{"compound": "Ti10CdIn", "space_group": "#12", "method": "optPBE-vdW", "density of states within about 0.4 eV of the Fermi energy [states/eV per atom]": 1.389}
{"compound": "Sc3In3SnGe2Al3", "space_group": "#2", "method": "r2SCAN", "density of states within about 0.4 eV of the Fermi energy [states/eV per atom]": 0.388, "highest phonon frequency at q = 0 for the cell used in the calculation [cm^-1]": 265.0, "ScInSnAl–ScInGeAl mixing energy (Pmmm endmembers as reference) [meV/atom]": 5.947}